an O vacancy with added 2 F near the interface of SiO2 on Si0.75Ge0.25(001) strained to Si (5.6 Å deep in a-SiO2, measured from interface 1) was studied in r²SCAN (remark: one site in one model; shallow levels aren't counted; its depth differs with its charge), where its charge state stable throughout the band gap of Si0.75Ge0.25 equals 0.00 e.